| crystal | space group | system | theory | result |
|---|---|---|---|---|
| Rb2NaAlH6 | Fm-3m | - | GGA-PBEsol | bulk modulus K 28 GPa |
| CsSnFBr2 | P2_1/m | at a pressure of 1.5 GPa | LDA | cell volume per atom 26.6 Å³/atom |